Formula; System; Theory; Remark; log10(k_reverse [s⁻¹]) at 125 °C, incl. ZPE; log10(k_reverse [s⁻¹]) at 400 °C, incl. ZPE
trivalent silicon defect bonded to three Si atoms near the interface of HfO2/SiO2 on Si(001); 0.4 Å into the Si from interface 1, the upper (001) face of Si against SiO2, total charge +1, reaction: Si-H + H on an anion → bare Si + H2; r2SCAN + transition-state theory with a kT/h prefactor; "one path at one site in one model; the products have a lower arrangement; the same calculation in HSE06 missed its lab check"; 2.3; 6.9
carbon dangling bond with three silicon back bonds near the interface between SiO2 and the polar surfaces of 4H-SiC; 0.8 Å into the 4H-SiC from interface 2, the C face, (000-1), of 4H-SiC against SiO2, total charge 0, reaction: C• + H2 → C-H + H; HISS + transition-state theory with a kT/h prefactor; "one path at one site in one model; the products have a lower arrangement; the same calculation in HSE06 missed its lab check"; 10.8; 11.9